At the HISS level, a missing oxygen atom with 2 added hydrogen atoms near the interface of o-Hf0.5Zr0.5O2(100) on a-SiO2 (at a depth of 3.0 Å in orthorhombic Hf0.5Zr0.5O2, measured from interface 1) (remark: one site in one model; the passivant doesn't stay bonded at the defect; a nearby site is lower; a lower state of another sort isn't counted; its depth differs with its charge; the same calculation in HSE06 missed its lab check) shows a thermodynamic transition level (+4/+2) with respect to the valence band maximum of orthorhombic Hf0.5Zr0.5O2 of 3.43 eV.